Simulation summary

## added Ir atom in a-GeSe, defect charge -1, E_F at mid-gap, mean over cells (lowest-energy site in each)
PBEsol on r2SCAN geometries results
remark: not checked against measurements; a learned potential made the glass
incorporation energy with respect to bulk Ir: -0.58 eV
solution energy relative to a free Ir atom: -8.95 eV